Calculated properties

## In-Zn-O in the amorphous phase (In:Zn at. ratio 1:5), Zn atom (bonded to 4 O at 1.98 to 2.13 Å), melt-quench model no. 5, without defects
HSE06 on r2SCAN geometries results
remark: such values missed their lab check; a learned potential made the glass
nuclear quadrupole coupling constant C_Q of ⁶⁷Zn: 12.0 MHz

## amorphous In-Zn oxide (In:Zn = 1:2), Zn atom (bonded to 4 O; 3.79 Å from the defect) at interstitial H (charge +1; as a hydroxyl; nearest metals Zn at 2.3 Å, Zn at 2.4 Å, Zn at 2.5 Å, In at 2.6 Å and Zn at 2.7 Å)
LAK on r2SCAN geometries results
remark: such values missed their lab check; a learned potential made the glass; includes a lasting rearrangement of the glass
nuclear quadrupole coupling constant C_Q of ⁶⁷Zn: 12.7 MHz

## Ga-Zn-O in the amorphous phase (Ga:Zn at. ratio 1:2), Zn atom (bonded to 5 O; to 4 O without the defect; 2.52 Å from the defect) at an O vacancy holding two H (charge +2; as one H on metal and a hydroxyl; the missing O was bonded to 1 Ga and 3 Zn; nearest metals Ga at 1.7 Å, Zn at 2.3 Å, Zn at 2.8 Å, Zn at 3.0 Å and Zn at 3.4 Å)
HSE06 on r2SCAN geometries results
remark: such values missed their lab check; a learned potential made the glass
nuclear quadrupole coupling constant C_Q of ⁶⁷Zn: 18.7 MHz

## amorphous In-Ga-Zn oxide (In:Ga:Zn = 2:1:3), Zn atom (bonded to 4 O; 3.39 Å from the defect) at interstitial H (charge -1; as H on metal; nearest metals Zn at 1.7 Å, In at 1.9 Å, Zn at 2.9 Å, Zn at 3.4 Å and Ga at 3.5 Å)
HSE06 on r2SCAN geometries results
remark: such values missed their lab check; a learned potential made the glass; usually not the lowest form at this charge; includes a lasting rearrangement of the glass; the sign means little, as η is near 1
nuclear quadrupole coupling constant C_Q of ⁶⁷Zn: -25.1 MHz

## In-Ga-Zn oxide (amorphous, 1:2:1 metal atomic ratio), Zn atom (bonded to 4 O; 3.38 Å from the defect) at an O vacancy holding two H (charge 0; as two H on metals; the missing O was bonded to 1 In, 1 Ga and 1 Zn; nearest metals Zn at 1.8 Å, Ga at 2.1 Å, In at 2.6 Å, Ga at 3.1 Å and Ga at 3.2 Å)
HSE06 on r2SCAN geometries results
remark: such values missed their lab check; a learned potential made the glass
nuclear quadrupole coupling constant C_Q of ⁶⁷Zn: 44.3 MHz

## amorphous In-Ga-Zn oxide (In:Ga:Zn = 1:1:2), Zn atom (bonded to 4 O; to 5 O without the defect; 3.64 Å from the defect) at an O vacancy with one H 3.7 Å away (charge -1; as H on metal; the missing O was bonded to 2 Ga and 1 Zn; the metals nearest to the vacant site are Zn at 1.4 Å, In at 1.9 Å, Zn at 2.3 Å, Ga at 3.0 Å and Zn at 3.3 Å)
r2SCAN results
remark: such values missed their lab check; a learned potential made the glass; metals trap two of the electrons, and in HSE06 such forms are almost never as stable as charge +1
nuclear quadrupole coupling constant C_Q of ⁶⁷Zn: -19.1 MHz
asymmetry parameter of the nuclear quadrupole interaction: 0.59

## Ga-Zn-O in the amorphous phase (Ga:Zn at. ratio 2:1), Zn atom (bonded to 4 O at 1.91 to 2.03 Å) (the lower in coupling of 2 such), melt-quench model no. 4, without defects
r2SCAN results
remark: such values missed their lab check; a learned potential made the glass; the sign means little, as η is near 1
nuclear quadrupole coupling constant C_Q of ⁶⁷Zn: -15.7 MHz
asymmetry parameter of the nuclear quadrupole interaction: 0.92

## amorphous In-Ga-Zn oxide (In:Ga:Zn = 5:1:6), Zn atom (bonded to 5 O at 1.99 to 2.27 Å) (the lower in coupling of 2 such), defect-free, quenched sample 6
r2SCAN results
remark: such values missed their lab check; a learned potential made the glass
nuclear quadrupole coupling constant C_Q of ⁶⁷Zn: 13.0 MHz
asymmetry parameter of the nuclear quadrupole interaction: 0.69

## In-Zn-O in the amorphous phase (In:Zn at. ratio 1:3), Zn atom (bonded to 4 O at 1.85 to 2.19 Å), melt-quench model no. 6, without defects
HSE06 on r2SCAN geometries results
remark: such values missed their lab check; a learned potential made the glass; the sign means little, as η is near 1
nuclear quadrupole coupling constant C_Q of ⁶⁷Zn: -29.7 MHz

## Ga-Zn-O in the amorphous phase (Ga:Zn at. ratio 1:5), Zn atom (bonded to 3 O at 1.86 to 1.89 Å), melt-quench model no. 4, without defects
HSE06 on r2SCAN geometries results
remark: such values missed their lab check; a learned potential made the glass
nuclear quadrupole coupling constant C_Q of ⁶⁷Zn: 58.1 MHz

## In-Zn-O in the amorphous phase (In:Zn at. ratio 2:1), Zn atom (bonded to 4 O; to 5 O without the defect; 2.36 Å from the defect) at an O vacancy holding one H (charge +1; as H on metal; the missing O was bonded to 3 In and 1 Zn; nearest metals In at 2.1 Å, Zn at 2.4 Å, In at 2.6 Å, In at 2.7 Å and In at 3.0 Å)
r2SCAN results
remark: such values missed their lab check; a learned potential made the glass; includes a lasting rearrangement of the glass
nuclear quadrupole coupling constant C_Q of ⁶⁷Zn: 31.0 MHz
asymmetry parameter of the nuclear quadrupole interaction: 0.30

## amorphous In-Ga-Zn oxide (In:Ga:Zn = 1:3:6), Zn atom (bonded to 4 O; 3.40 Å from the defect) at interstitial H (charge +1; as a hydroxyl; nearest metals Zn at 2.3 Å, Ga at 2.5 Å, Ga at 2.6 Å, Zn at 2.7 Å and Ga at 3.1 Å)
r2SCAN results
remark: such values missed their lab check; a learned potential made the glass
nuclear quadrupole coupling constant C_Q of ⁶⁷Zn: 18.8 MHz
asymmetry parameter of the nuclear quadrupole interaction: 0.61

## Ga-Zn-O in the amorphous phase (Ga:Zn at. ratio 1:1), Zn atom (bonded to 5 O at 1.96 to 2.21 Å), melt-quench model no. 8, without defects
r2SCAN results
remark: such values missed their lab check; a learned potential made the glass
nuclear quadrupole coupling constant C_Q of ⁶⁷Zn: -23.8 MHz
asymmetry parameter of the nuclear quadrupole interaction: 0.67

## amorphous InGaZnO4 (cooled at 3 K/ps), Zn atom (bonded to 5 O; to 4 O without the defect; 3.92 Å from the defect) at an O vacancy holding one H (charge +1; as H on metal; the missing O was bonded to 1 In, 1 Ga and 1 Zn; nearest metals Zn at 1.8 Å, In at 2.0 Å, Ga at 2.5 Å, Ga at 3.3 Å and In at 3.7 Å)
HSE06 on r2SCAN geometries results
remark: such values missed their lab check; a learned potential made the glass; the sign means little, as η is near 1
nuclear quadrupole coupling constant C_Q of ⁶⁷Zn: -6.6 MHz

## In-Ga-Zn oxide (amorphous, 3:1:1 metal atomic ratio), Zn atom (bonded to 4 O; 2.29 Å from the defect) at interstitial H (charge +1; as a hydroxyl; nearest metals Zn at 2.3 Å, In at 2.6 Å, In at 2.6 Å, In at 2.6 Å and In at 3.0 Å)
LAK on r2SCAN geometries results
remark: such values missed their lab check; a learned potential made the glass; the structure isn't a minimum in HSE06; includes a lasting rearrangement of the glass
nuclear quadrupole coupling constant C_Q of ⁶⁷Zn: 17.7 MHz